Computed values

Compound, Functional, Longest intra-adsorbate N-H bond length [Å]
Ta(NH2)F2 adsorbed on the N termination of epsilon-TaN(10-11), rev-vdW-DF2, 1.03